DFT results

At the DFT (r2SCAN) level, Nb4GeB in P4/mcc shows a ΔE_f of -0.52 eV per atom.
According to DFT (r2SCAN), the Hf-Ga compound Hf5Ga6 in Cmmm has a real part of the dielectric function at 633 nm of 2.3 and an imaginary relative permittivity (2nk) at 633 nm of 17.
At the r²SCAN+U shifted to the HSE06 gap level, Sr2SnVO6 (strontium tin vanadium oxide) in P2_1/c shows an energy at which direct absorption first reaches 1 per micrometre of 2.95 eV, a calculated absorption threshold measured from the band-gap energy of 0.18 eV, an energy at which direct absorption first reaches 10 per micrometre of 3.08 eV, an absorption coefficient at 589 nm from direct transitions of 0.00 per μm and a η_max of an ideal 0.5 μm thick solar cell (direct transitions only) of 3.6 %.
According to r²SCAN+rVV10, KTlGa2Cl8 (potassium thallium gallium chloride) in R-3 has a ΔE_f of -1.59 eV per atom.
At the DFT (r2SCAN) level, the Ba-Zn-Al compound BaZn6Al2 in P4/mmm shows an energy width ΔE of the hyperbolic window of 0.00 eV and an absorptive part ε_2 of the interband dielectric function averaged from 800 to 2500 nm of 58.
According to DFT (r2SCAN), TaNbSi4 in C2/m has a cell volume per atom of 14.6 Å^3/atom.
According to DFT (r2SCAN), InZrTe (indium zirconium telluride) in P4/nmm has a Fermi-level DOS projected onto In 5s orbitals (per eV per In atom) of 0.025, a Fermi-level DOS projected onto In 5p orbitals (per eV per In atom) of 0.38, a Fermi-level DOS projected onto Zr 4d orbitals (per eV per Zr atom) of 0.81, a Fermi-level DOS projected onto Te 5s orbitals (per eV per Te atom) of 0.007 and a Fermi-level DOS projected onto Te 5p orbitals (per eV per Te atom) of 0.20.
According to r²SCAN+rVV10, La5C2I9 in P-1 has a d_NN(C–C) of 1.47 Å, a minimum lanthanum–carbon bond distance d_min of 2.34 Å and a minimum lanthanum–iodine bond distance d_min of 3.19 Å.